Calculated properties

Nb-In-Sn compound Nb12InSn3 (space group #47), (001) slab
functional: r2SCAN meta-GGA
surface energy σ: 2.06 J/m2

Fe-Rh compound Fe12Rh (space group #148), (14-50) slab
functional: r2SCAN meta-GGA
surface energy σ: 2.55 J/m2

BiSe2 (bismuth selenide) (space group #12), (201) slab
functional: r²SCAN+rVV10
remark: perhaps lowered by a distortion
surface energy σ: 0.48 J/m2

Zr2CuSb3 (zirconium copper antimonide) (space group #115), (001) slab
functional: r2SCAN meta-GGA
surface energy σ: 0.68 J/m2